DFT results

5-layer stack of BN in Ab Ca Bc Cb Ba stacking, stacking sequence read from the bottom up, capital letters denote anions; HSE06 on r2SCAN+rVV10 geometries (remark: not checked against measurements); mean electrostatic potential at the atomic positions in layer 2 referenced to that in layer 1 (bottom layer counted first) -91.2 mV; mean electrostatic potential at the atomic positions in layer 3 referenced to that in layer 2 (bottom layer counted first) -114.7 mV; mean electrostatic potential at the atomic positions in layer 4 referenced to that in layer 3 (bottom layer counted first) -1.0 mV; mean electrostatic potential at the atomic positions in layer 5 referenced to that in layer 4 (bottom layer counted first) 89.4 mV
5-layer stack of WS2 in AbA CaC BcB AbA BaB stacking, stacking sequence read from the bottom up, capital letters denote anions; rev-vdW-DF2 with spin-orbit coupling (remark: not checked against measurements); mean electrostatic potential at the atomic positions in layer 2 referenced to that in layer 1 (bottom layer counted first) 68.6 mV; mean electrostatic potential at the atomic positions in layer 3 referenced to that in layer 2 (bottom layer counted first) 60.9 mV; mean electrostatic potential at the atomic positions in layer 4 referenced to that in layer 3 (bottom layer counted first) 59.9 mV; mean electrostatic potential at the atomic positions in layer 5 referenced to that in layer 4 (bottom layer counted first) -8.4 mV